1. CuDyBaTe<sub>3</sub> (space group Cmcm): r2SCAN+rVV10 root-mean-square displacement of Ba along one axis at 298 K 0.120 Å, root-mean-square displacement of Dy along one axis at 298 K 0.103 Å, root-mean-square displacement of Cu along one axis at 298 K 0.140 Å, root-mean-square displacement of Te along one axis at 298 K 0.103 Å
2. Cu<sub>2</sub>Sr<sub>2</sub>TeO<sub>6</sub>Br<sub>2</sub> (space group P2<sub>1</sub>/c): DFT-r2SCAN root-mean-square displacement of Sr along one axis at 298 K 0.115 Å, root-mean-square displacement of Cu along one axis at 298 K 0.085 Å, root-mean-square displacement of Te along one axis at 298 K 0.070 Å, root-mean-square displacement of Br along one axis at 298 K 0.135 Å, root-mean-square displacement of O along one axis at 298 K 0.090 Å